DFT results

| Compound | System | Theory | Remark | Result |
|---|---|---|---|---|
| amorphous SiO2 surface with OSiMe3 and OH coverages of 2.1 and 2.1 nm⁻², respectively | etch step (*O)3Si(OH) + HF(g) → (*O)3SiF + H2O(g) (HF replacing OH), Si center with Si-O distances of 1.60, 1.61, 1.62 and 1.65 Å before reaction, 1.62 Å bond cleaved, 1.45 nm² simulation cell | RPBE//r2SCAN+rVV10 | r2SCAN+rVV10 missed its lab check on barriers; one patch of a glass that a learned potential made; one site of one small amorphous model | ΔE‡ relative to the adsorbed reactants 1.23 eV; ETS (relative to separated reactants) 1.06 eV; reverse barrier from the adsorbed products 1.46 eV |
| low-density non-crystalline InGaZnO4 (mass density 5.24 g/cm³) | Zn atom (bonded to 4 O; to 5 O without the defect; 2.38 Å from the defect) at an O vacancy (charge +2; the missing O was bonded to 1 In, 1 Ga and 2 Zn; nearest metals In at 2.3 Å, Zn at 2.4 Å, Zn at 2.5 Å, Ga at 2.8 Å and Zn at 3.4 Å) | DFT-r2SCAN | not checked against measurements; a learned potential made the glass; without the cell's charged background, about 0.2 eV higher per unit of positive charge; with the core hole its sign may differ | Zn 1s XPS binding energy shift (initial-state approximation) referenced to the mean of all Zn sites in the defect-free film 0.95 eV; Zn 1s BE shift (initial state only, same atom, defective minus pristine) 0.57 eV |